## OH-terminated α-cristobalite SiO2(101) bearing 4.9 single Si–OH groups per square nanometer, O atom (in C9H17N2O3Ti; bonded to 2 O) of the adsorbed product of the step O-Ti(C5H5)(NMe2)2* + O3 → O-Ti(NMe2)2(C5H5O3)* (earlier: TiCp(NMe2)3 binds at O-H and loses NMe2 as HNMe2), coverage 0.61 per nm²
PBEsol ΔSCF on r2SCAN+rVV10 geometries results
remark: its lab check passed, but had no case like this; the product may have lower forms; less sure, as electrons probably drifted into a level that the hole pulls down
O 1s binding energy (referenced to the vacuum level of the adsorbate-free surface, calibrated to one measured line): 540.29 eV
O 1s relative binding energy (substrate line set to zero): 2.35 eV

## amorphous HfO2 surface at a coverage of 6.7 OH per nm², surface O atom (bonded to H and Hf, and to Zr of the adsorbate; 1.5 Å below the adsorbate-free surface's top heavy atom) beside the adsorbed product of the step O-H* + ZrCl4 → O-ZrCl3* + HCl, coverage 0.84 per nm²
PBEsol ΔSCF on r2SCAN+rVV10 geometries results
remark: its lab check passed, but had no case like this; one small patch, and a learned potential made the glass; the product may have lower forms
O 1s binding energy (referenced to the vacuum level of the adsorbate-free surface, calibrated to one measured line): 536.47 eV
O 1s relative binding energy (substrate line set to zero): 1.96 eV

## hydroxylated α-Al2O3 (0001) facet with bridge-bonded OH at a surface concentration of 15.3/nm², O atom (in a molecule with no bond to the surface; bonded to C; accepting 2 H bonds from O) of intact adsorbed benzaldehyde, coverage 0.73 per nm²
HSE06 ΔSCF on r2SCAN+rVV10 geometries results
remark: its lab check passed, but had no case like this; less sure, as electrons probably drifted into a level that the hole pulls down
O 1s binding energy (referenced to the vacuum level of the adsorbate-free surface, calibrated to one measured line): 536.39 eV
O 1s relative binding energy (substrate line set to zero): 2.23 eV